First-principles data

At the rVV10 level, Ti2Zr2GeSi (space group P4mm) (+2% equibiaxial strain in (001), other strain components zero) shows an electronic density of states near the Fermi level (within about 0.2 eV) of 0.934 states/eV per atom, a strain energy per atom of 12.54 meV atom⁻¹ and an average of the two in-plane principal stresses (tension taken as positive) of 5.352 GPa.

At the PBEsol level, Mo5Lu (space group P4/mmm) shows an electronic density of states near the Fermi level (within about 0.2 eV) of 0.744 states/eV per atom, a shear modulus (VRH average) of 93.09 GPa, a Young's modulus E in the Hill approximation of 240.7 GPa, an elastic stiffness c11 of 367.5 GPa, an elastic stiffness c12 of 132.4 GPa and an elastic stiffness c13 of 117.4 GPa.

At the HSEsol level, CoCuAu8 (space group Cmmm) (remark: not the ground state; doubtful) shows an electronic density of states near the Fermi level (within about 0.2 eV) of 0.238 states/eV per atom.

According to HSE12s+SOC, GaZn2V (space group P4/mmm) has an electronic density of states near the Fermi level (within about 0.2 eV) of 0.257 states/eV per atom and a Fermi velocity averaged over the Fermi surface of 5.332 10⁵ m/s.